First-principles data

RPBE//r2SCAN+rVV10 gives the reaction Br(g) → Br(surface) on Br-adsorbed Ge(100) (θ = 1.6 Br/nm², clean starting surface: p(2×2), buckled dimers) (periodic surface cell, 1.28 nm² in area) (remark: r2SCAN+rVV10 missed its lab check on metals) a mean reaction energy (from zero up to this coverage) of -2.67 eV.
ωB97M(2)//PBE0-D3(BJ) predicts that the gas-phase reaction [Pb(NEt2)2]2 → 2 Pb(NEt2)2 (remark: not checked against measurements) has a dissociation enthalpy at 298 K of 148.3 kJ/mol.
r2SCAN-D4//PBE0-D3(BJ) predicts that the gas-phase reaction CuO → Cu + O (remark: not checked against measurements) has a reaction enthalpy at 298 K of 317.9 kJ/mol.
PBEsol ΔSCF on r2SCAN+rVV10 geometries gives a C atom (in CH3; bonded to 3 H, and to Al of the surface) of reacted GaMe3 (split into C2H6Ga (on Al) and CH3 (on Al)) on adsorbate-free Al(111) (surface concentration Γ = 0.91 nm⁻²) (remark: not checked against measurements; other products may be lower) a core-level C 1s binding-energy shift (relative to C bonded to 3 H and Ga in gaseous GaMe3, after adding the adsorbate-free surface's work function) of -2.38 eV.
HSE06 ΔSCF on r2SCAN+rVV10 geometries predicts that a Br atom (bonded to Zr; accepting 2 H bonds from O; one of 4 alike) of intact adsorbed ZrBr4 on hydroxylated α-Al2O3(0001), with 15.3 bridging OH per nm² (coverage 0.73 per nm²) (remark: its lab check passed, but had no case like this) has a core-level Br 3d5/2 binding energy (from the vacuum level of the adsorbate-free surface, calibrated to one measured line) of 72.36 eV.
DFT-r2SCAN predicts that an O atom (neighbours Ga at 1.87 Å (which has 4 O), Ga at 1.88 Å (3 O), In at 2.12 Å (5 O); 3.14 Å from the defect) at an O vacancy holding one H (charge 0; as H on metal; the missing O was bonded to 1 Ga and 2 Zn; nearest metals Ga at 1.8 Å, Zn at 1.9 Å, Zn at 2.1 Å, Zn at 2.8 Å and Zn at 3.8 Å) in amorphous InGaZnO4 of low density (5.24 g/cm³) (remark: a learned potential made the glass; it may ionize in a larger cell; this form is never the stable one in HSE06) has a net s spin on the atom (in its PAW sphere) of 0.005 electrons and a net p spin on the atom (in its PAW sphere) of 0.023 electrons.
optB88-vdW//rev-vdW-DF2 gives Ni(CO)4 adsorbed on Al/Ni-terminated NiAl(110) precovered with 6.4 CO per nm² (0.94 nm² cell) (remark: the same calculation in rev-vdW-DF2 missed its lab check on clean surfaces; it binds differently on the clean surface) a change in adsorption energy from the clean surface (positive if weaker) of 0.07 eV.
RPBE//rev-vdW-DF2 gives the reaction TiCpCl* → TiCl* + (Cp)* on Si-terminated TiSi(210) (axes b < c < a) (remark: DFT didn't follow the whole path) an activation barrier from the adsorbed reactant of 1.77 eV.
HSE06 on r2SCAN geometries predicts that an In atom (bonded to 6 O at 2.09 to 2.44 Å) in amorphous In-Ga-Zn oxide (In:Ga:Zn = 4:1:1) (defect-free, quenched sample 2) (remark: such values missed their lab check, which had only other elements; a learned potential made the glass) has a quadrupole coupling C_Q of ¹¹⁵In of 224 MHz.
rev-vdW-DF2//r2SCAN+rVV10 predicts that SiHCl3 on clean anatase TiO2(101) (intact molecule, surface coverage 0.86 nm^-2) (remark: not checked against measurements; at best metastable, as a reacted form is lower in r2SCAN+rVV10) has an adsorption energy (negative if bound) of -0.57 eV.
r2SCAN+rVV10 gives Yb-doped polar orthorhombic ZrO2 (Pca2₁) with Yb on 6.25% of cation sites and charge-compensating vacancies on 1.56% of O sites (cell relaxed to zero stress, single Zr30Yb2O63 SQS, all units switched together through Pbcm, oxygen penetrating the cation planes) (remark: this method missed its lab check; real films switch at far lower fields) an intrinsic coercive field from the path's steepest slope (forward) of 15.3 MV/cm and an intrinsic coercive field from the path's steepest slope (backward) of 14.1 MV/cm.
ωB97M-V//ωB97X-D3(BJ) gives gaseous CH2FCHCH (remark: not checked against measurements) an adiabatic ionization energy (the cation is rearranged) of 7.80 eV.
a collision-limit estimate on r2SCAN-D4//PBE0-D3(BJ) gives the gas-phase reaction RuCpCl(CO)2 → RuCp(CO)2 + Cl (remark: not checked against measurements) a log10 of an upper bound on the high-pressure rate constant in s⁻¹ (200 °C) of -18.6, a log10 of an upper bound on the high-pressure rate constant in s⁻¹ (300 °C) of -12.3 and a log10 of an upper bound on the high-pressure rate constant in s⁻¹ (400 °C) of -8.0.
transition-state theory on optB88-vdW//r2SCAN+rVV10 gives bis(cyclopentadienyl)ruthenium adsorbed on a full inhibitor layer of ethanol (bound by EtOH → C2H5O* + ½ H2; 4.7 per nm²) on clean copper (111) surface (1.48 nm² of surface per supercell) (remark: not checked against measurements; the inhibitors move aside, over an unknown barrier; with estimated vibrations) a Arrhenius activation energy of molecular desorption (250 °C) of 0.59 eV, a log10 of the rate constant of molecular desorption in s⁻¹ (150 °C) of 9.2, a log10 of the rate constant of molecular desorption in s⁻¹ (250 °C) of 10.6 and a log10 of the rate constant of molecular desorption in s⁻¹ (350 °C) of 11.5.
rev-vdW-DF2 gives the reaction SiH4* + Cl* → SiH3* + HCl* on Ni/Si-terminated NiSi(010) (axes b < a < c) (remark: not checked against measurements; a pose with a barely broken bond is lower) a reaction energy (each species adsorbed separately) of 1.03 eV.
PBEsol + Boltzmann transport with a constant mean free path predicts that Ni2Zn3Si in Fd-3m, no. 227 (r2SCAN lattice parameters and atomic positions) (remark: the same calculation in r2SCAN missed its lab check) has an ordinary weak-field Hall coefficient at 295 K (negative if electron-like) of 2.19 ×10⁻¹⁰ m³/C.
PBEsol on rescaled r2SCAN geometries gives P bound to a monovacancy in Mo in Im-3m, no. 229 (P coordinated by 14 Mo, vacancy formation energy included, P referenced to gas-phase P2) (remark: not checked against measurements) a solution energy (without zero-point energy) of -1.47 eV and a solution energy (with zero-point energy from r2SCAN) of -1.47 eV.
DFT-HSE06 predicts that a Si atom (bonded to 1 O at 1.60 Å and 2 Si at 2.28 to 2.30 Å; 0.0 Å from the defect's centre; 1.0 Å into the Si from the Si/SiO2 interface at the channel's lower face) at a Si dangling bond (backed by two Si and one O) (charge +1; 1.0 Å into the Si from the Si/SiO2 interface at the channel's lower face) in a stack of Al-doped HfO2/SiO2 on Si(001) (remark: one small model of the interface) has an intrinsic-atomic-orbital (IAO) charge of Si (ground state) of 0.85 e.
transition-state theory on ωB97M-V//r2SCAN+rVV10 gives the reaction O-H* + Hf(MeCp)2Me(OMe) → O-Hf(MeCp)2Me* + MeOH (Hf(MeCp)2Me(OMe) = methoxo(methyl)bis(methylcyclopentadienyl)hafnium) at a full inhibitor layer of (dimethylamino)trimethylsilane (bound by SiMe3(NMe2) + H* → SiC3H9* + C2H7N; 2.5 per nm²), less one molecule per cell, on amorphous HfO2 with 6.7 OH per nm² (1.19 nm² cell, gas at 10 Pa) (remark: not checked against measurements; one patch of a glass that a learned potential made; with estimated vibrations) a log10 of the rate constant of the reaction from the adsorbed state in s⁻¹ (250 °C) of -6.3.
PBE0-D3(BJ) gives the gas-phase reaction TeH(CF3) → Te + CHF3 a magnitude of the transition state's imaginary frequency of 839 cm-1, a Te-H distance in the transition state (breaking bond) of 1.736 Å, a Te-C distance in the transition state (breaking bond) of 2.567 Å and a C-H distance in the transition state (forming bond) of 1.383 Å.
DFT-PBEsol predicts that interstitial B at the metastable form of the coincidence interface of IrAl(110) with O-terminated α-quartz SiO2(0001) (A = 1.27 nm² per solute, coincidence lattice of 10:6 surface meshes, azimuthal rotation 0°, SiO2 strained by 1.4% and -0.6%) (remark: not checked against measurements; an idealized interface, with no sites tried inside the SiO2; the partner has distorted; the clean interface may be only metastable) has a segregation energy from an interstitial site in bulk IrAl (negative if bound) (most stable site) of -5.44 eV.
DFT-HSE06 predicts that a magnesium atom occupying a silicon lattice site in 4H-SiC (4H polytype, charge +1, spin 3/2, on the quasi-cubic site of Si, about C3v symmetry, nucleus: C with 4 Si at 1.88 to 1.90 Å, 2.91 Å from the atom with the most spin, mean of 6 alike) has an isotropic ¹³C hyperfine coupling a of 3.49 MHz, an axial ¹³C hyperfine coupling b (A∥ = a + 2b) of 2.33 MHz, a net spin on the atom (in its Voronoi cell) of 0.064 electrons, a net s spin on the atom (in its PAW sphere) of 0.003 electrons and a net p spin on the atom (in its PAW sphere) of 0.039 electrons.
harmonic transition-state theory on r2SCAN+rVV10//rev-vdW-DF2 predicts that SiHI3(ads) → SiHI2(ads) + I(ads) on Si-terminated Mo3Si(110) (remark: the same calculation in rev-vdW-DF2 missed its lab check on barriers; it probably has a faster way to split) has a log10 of the forward rate constant in s⁻¹ (200 °C) of 9.2, a log10 of the forward rate constant in s⁻¹ (300 °C) of 9.7, a log10 of the forward rate constant in s⁻¹ (400 °C) of 10.1, a log10 of the backward rate constant in s⁻¹ (300 °C, per site at unit coverages) of 5.6 and a log10 of the reaction probability per collision from the gas (300 °C) of 0.0.
PBEsol on r2SCAN+rVV10 geometries gives a free-standing (001) film of 4 cation layers cut from tetragonal (P42/nmc) Hf0.5Zr0.5O2 (indexed on a 3.6 × 3.6 × 5.2 Å cell, Hf and Zr in alternate planes, bare) (remark: not checked against measurements) an energy of the crystal that it was cut from relative to the bulk monoclinic (P21/c) phase of 106.7 meV per cation.